First-principles data

With HSE, we obtain for the Si interstitial in tetragonal ordered Mg0.5Zn0.5Se (space group P-4m2, #115) (alloy with an ordered atomic arrangement) (remark: a lower state may be missing; the guest may have taken a host atom's site; a further charge may be stable; this method missed its lab check) a highest stable charge of 4 e.
Calculations on Re replacing Zr in ordered Hf0.5Zr0.5O2 (space group P21, #4) (alloy with an ordered atomic arrangement) with DD-RSH-CAM (remark: a further charge may be stable) yield a highest stable charge of 3 e and a lowest stable charge of -5 e.
With HSE, we obtain for interstitial Ti in 1T-HfS2 (space group P-3m1) (remark: a lower state may be missing; the guest may have taken a host atom's site; a further charge may be stable; this method missed its lab check) a highest stable charge of 4 e.
With r2SCAN with HSE06 band edges, we obtain for Gd on Ba's site in tetragonal BaTiO3 (space group P4mm) (remark: the perfect host is probably unstable at 0 K; a further charge may be stable; this method missed its lab check) a highest stable charge of 1 e and a lowest stable charge of 0.00 e.
With DD-RSH-CAM, we obtain for Ge replacing Al in tetragonal ordered In0.5Al0.5P (space group P-4m2, #115) (remark: this method missed its lab check) a highest stable charge of 1 e and a lowest stable charge of -1 e.
Calculations on Si replacing Al in tetragonal ordered Ga0.5Al0.5Sb (space group P-4m2, #115) (alloy with an ordered atomic arrangement) with r2SCAN+rVV10 with HSE06 band edges (remark: this method missed its lab check) yield a highest stable charge of 1 e and a lowest stable charge of 0.00 e.
Calculations on the Ta interstitial in monoclinic Al7BN8 (space group Cm, #8) (alloy with an ordered atomic arrangement) with HSE (remark: a lower state may be missing; a further charge may be stable; this method missed its lab check) yield a highest stable charge of 5 e.
With DD-RSH-CAM, we obtain for Ge replacing Sb in cubic ordered AlSb0.75As0.25 (space group P-43m, #215) (alloy with an ordered atomic arrangement) (remark: this method missed its lab check) a highest stable charge of 0.00 e and a lowest stable charge of -1 e.
With DD-RSH-CAM, we obtain for B on O's site in cubic Sc2O3 (space group Ia-3) a highest stable charge of 5 e and a lowest stable charge of -3 e.
With r2SCAN with HSE06 band edges, we obtain for vanadium (V, which isn't a vacancy) on Te's site in α-TeO2 (space group P41212) (remark: a further charge may be stable; this method missed its lab check) a highest stable charge of 1 e and a lowest stable charge of -3 e.
Calculations on vanadium replacing Ga in CuAu-I Ga0.5Al0.5As (alloy with an ordered atomic arrangement) with HSE (remark: this method missed its lab check) yield a highest stable charge of 0.00 e and a lowest stable charge of -1 e.
With HSE, we obtain for P replacing S in stibnite Sb2S3 (substitutional on Wyckoff letter c (multiplicity 4), antimony coordination number 3, mean neighbour distance 2.72 Å) (remark: a further charge may be stable; not checked against measurements) a highest stable charge of 5 e and a lowest stable charge of -1 e.
With DD-RSH-CAM, we obtain for Ge replacing As in cubic ordered Ga0.875Al0.125As (space group F-43m, #216) (ordered alloy, 16e site, 4 Ga neighbours at a mean 2.46 Å) (remark: this method missed its lab check) a highest stable charge of 0.00 e and a lowest stable charge of -1 e.
With HSE, we obtain for Fe replacing Pb in rhombohedral ordered PbZr0.5Ti0.5O3 (space group R3m, #160) (at the 3a Wyckoff position with 9 O nearest neighbours, average distance 2.77 Å) (remark: a lower state may be missing; a charge may not be stable; this method missed its lab check) a highest stable charge of 3 e.
With DD-RSH-CAM, we obtain for H replacing S in zinc-blende ZnS (remark: this method missed its lab check) a highest stable charge of 1 e and a lowest stable charge of -1 e.
Calculations on the Pd interstitial in orthorhombic GeSe with r2SCAN+rVV10 with HSE06 band edges (remark: a lower state may be missing; a charge may not be stable; a further charge may be stable) yield a highest stable charge of 2 e.
With DD-RSH-CAM, we obtain for Re replacing Ge in triclinic ordered GeSe0.75S0.25 (space group P-1, #2) (at the 2i position of the ordered alloy, a site surrounded by 1 S and 2 Se atoms at 2.53 Å on average) a highest stable charge of 1 e and a lowest stable charge of -1 e.
With HSE, we obtain for K replacing Al in B3 AlSb (remark: a further charge may be stable) a highest stable charge of 0.00 e and a lowest stable charge of -2 e.
With HSE, we obtain for Ce on Al's site in rhombohedral LaAlO3 (space group R-3c) (remark: a further charge may be stable; not checked against measurements) a highest stable charge of 1 e and a lowest stable charge of 0.00 e.
With r2SCAN with HSE06 band edges, we obtain for O replacing As in cubic ordered AlSb0.125As0.875 (space group F-43m, #216) (site 24g of an ordered alloy, 4 Al neighbours, ⟨d⟩ = 2.47 Å) (remark: this method missed its lab check) a highest stable charge of 1 e and a lowest stable charge of -1 e.
With DD-RSH-CAM, we obtain for Sb replacing La in cubic La2O3 (at the 8a Wyckoff position with 6 O nearest neighbours, average distance 2.45 Å) a highest stable charge of 2 e and a lowest stable charge of -2 e.
Calculations on P replacing Ge in triclinic ordered GeSe0.25S0.75 (space group P-1, #2) (at the 2i position of the ordered alloy, a site surrounded by 2 S and 1 Se atoms at 2.47 Å on average) with DD-RSH-CAM (remark: this method missed its lab check) yield a highest stable charge of 1 e and a lowest stable charge of -1 e.
With r2SCAN with HSE06 band edges, we obtain for Be replacing Ti in cubic SrTiO3 (remark: a further charge may be stable) a highest stable charge of 2 e and a lowest stable charge of -2 e.
With DD-RSH-CAM, we obtain for Re on As's site in monoclinic As2Se3 (space group P21/c) (on the 4e site with 3 Se neighbours at a mean 2.43 Å) (remark: a lower state may be missing; a charge may not be stable) a highest stable charge of 2 e.